{"compound": "trigonal BaZnOSe", "space_group": "P3m1, no. 156", "method": "DFT-r2SCAN", "rms atomic displacement of barium per Cartesian direction at 298 K [Å]": 0.117, "rms atomic displacement of zinc per Cartesian direction at 298 K [Å]": 0.119, "rms atomic displacement of oxygen per Cartesian direction at 298 K [Å]": 0.116, "rms atomic displacement of selenium per Cartesian direction at 298 K [Å]": 0.106}
{"compound": "orthorhombic YNiGe2 (yttrium nickel germanide)", "space_group": "Cmcm, no. 63", "method": "DFT-r2SCAN", "rms atomic displacement of yttrium per Cartesian direction at 298 K [Å]": 0.083, "rms atomic displacement of nickel per Cartesian direction at 298 K [Å]": 0.083, "rms atomic displacement of germanium per Cartesian direction at 298 K [Å]": 0.084}
{"compound": "tetragonal BaPdGe3 (barium palladium germanide)", "space_group": "I4mm, no. 107", "method": "DFT-r2SCAN", "rms atomic displacement of barium per Cartesian direction at 298 K [Å]": 0.089, "rms atomic displacement of palladium per Cartesian direction at 298 K [Å]": 0.085, "rms atomic displacement of germanium per Cartesian direction at 298 K [Å]": 0.095}
{"compound": "Li2ZnBr4", "space_group": "Pnma", "method": "DFT-r2SCAN", "rms atomic displacement of lithium per Cartesian direction at 298 K [Å]": 0.210, "rms atomic displacement of zinc per Cartesian direction at 298 K [Å]": 0.145, "rms atomic displacement of bromine per Cartesian direction at 298 K [Å]": 0.146}